Computed values

[DFT (PBEsol)] kesterite-type CZTSe, (001) in-plane biaxial strain of +1.5%: strain perpendicular to the (001) plane = -1.924 %
[DFT (PBEsol)] molybdenum ditelluride, nanosheet, in-plane εxx = εyy = +0.8%: work function φ = 4.6 eV
[DFT-LDA] orthorhombic Cu3Co [Pmm2, No. 25]: computed bandgap = 0.0 eV
[PBE+U] Li2Co5Si4O14 [P-1]: a-axis length = 5.447 Å, lattice constant b = 7.502 Å, c-axis length = 8.003 Å